Calculations on MgAuGa (space group F-43m, #216) with r2SCAN yield a minimum plasma energy over polarizations of 7.72 eV, an α_sol (flat surface) of 20 %, a −ε′/ε″ (633 nm) of 2.80, an optical reflectivity at a wavelength of 633 nm of 86 %, a T_vis (daylight, 10 nm thick film) of 46 % and a variation of reflectance R with polarisation at 633 nm of 0 points.
Calculations on bismuth thioiodide (BiSI) (space group Pmmn, #59) with an optimally tuned hybrid (PBE-based) yield a tuned fraction of short-range exact exchange of 35.8 % and a position variance ⟨r²⟩ − ⟨r⟩² of the tuning Wannier function of 2.46 Å².